Computed values

HSE06 run on Ge₅SnTe₆ (Pm), neutral Teᵢ, 24-atom cell finished: calculated gap between filled and empty levels = 0.000 eV
LDA run on Ag3Cd2HgP3S12 (C2) (remark: doubtful: it includes the strain energy of another functional's geometry) finished: energy of mixing from AgHgPS4 and AgCdPS4 in the I-4 structure = -0.194 meV/atom
DD-r2SCANH run on CdMg₄O₆Zn (Pm) finished: calculated band gap = 4.93 eV
HSE06 run on IrPTi (Pnma), neutral Ti_Ir, 24-atom cell, from the pure elements (remark: doubtful: it includes the strain energy of another functional's geometry) finished: formation energy = 0.68 eV
TASK run on Sc5Ga2N7 (C2/m) finished: hole mass (harmonic mean over directions) = 0.444 m_e
optB88-vdW run on Mg2AgInSe4 (I-42m) (remark: doubtful) finished: hole mass (harmonic mean over directions) = 0.371 m_e
r2SCAN run on Ag₂GeS₄Si (Pmn2₁), (110) facet, 10.3 Å film finished: electron affinity = 3.44 eV
PET-OMat-S (machine-learned potential) run on AgKMgSe₂ (P2/c) finished: formation energy = -0.93 eV per atom
r2SCAN run on FeRu₅Sc₆ (C2/m), Ni_Ru (site 1 of 3), 1 in 10 (remark: doubtful: the cells may be in different spin or electronic states, so their differences needn't come from the stated change) finished: lattice constant a = 7.895 Å, lattice constant b = 13.45 Å, lattice constant c = 4.522 Å
PBEsol run on CMgN₂ (I4̄2d), B_C, 1 in 8 finished: calculated widest gap near the Fermi level = 3.596 eV, calculated gap between filled and empty levels = 0.150 eV
HSE06 run on Hf₃Pt₂Sc (Pmc2₁) (remark: doubtful: it includes the strain energy of another functional's geometry) finished: formation energy = -0.99 eV per atom
r2SCAN run on O₆UV₂ (P3̄1m), In_V, 1 in 6 finished: net spin moment of the cell = 10 μB, largest spin moment on one atom = 1.080 μB
MACE-MPA-0 (machine-learned potential) run on Ag₂S₅Sr₂U (C2/m) finished: bulk modulus = 44 GPa
PBEsol run on BiTaTi₂, (110) thin film, about 12 Å thick finished: density of states within about 0.2 eV of the Fermi level = 0.872 states/eV per atom
r2SCAN run on AlLa₃Pd₆Zn₂ (P3̄m1), (101̄0) facet, 14.7 Å film finished: mean distance to the nearest neighbour = 2.611 Å, distance between the film's outermost nuclei = 13.41 Å, shortest distance between two atoms = 2.393 Å
PBEsol+DMFT run on Ba₂HfMoO₆ (Fm3̄m) finished: largest lasting moment of a d shell in the paramagnet = 1.687 μB, largest instantaneous moment of a d shell = 2.118 μB
r2SCAN run on A15 Mo₃Pt (Pm3̄n), Nb_Mo, 1 in 24 finished: substitution energy = -0.59 eV
HSE06 run on Mg2In5Bi (Pbam), (100) surface, 6.8 Å film (remark: doubtful: the cells may differ in a second way, such as a distortion that only some of them made, so their differences needn't come from the stated change) finished: work function = 4.12 eV
r2SCAN run on Nb5GaSn2 (C2/c), (010) surface, 10.6 Å film finished: surface energy = 2.01 J/m²
PBEsol run on Y4CSn2 (I4/mmm), neutral C vacancy, 35-atom cell, from the pure elements (remark: doubtful) finished: formation energy = 1.44 eV
LDA run on CaRuCuSi2 (I-4m2), (100) surface, 8.0 Å film finished: density of states within about 0.2 eV of the Fermi level = 0.610 states/eV per atom
r2SCAN run on GeSSnTe (Pm), free-standing 2D crystal, 1 layer finished: calculated band gap = 0.56 eV
HSE06 run on Cs4RuO4 (I4/m), (100) surface, 8.5 Å film (remark: not the ground state) finished: electron affinity = 0.99 eV
HSE06 run on Cd₂MgS₅Zn₂ (Cm), (010) facet, 5.9 Å film finished: electron affinity = 3.35 eV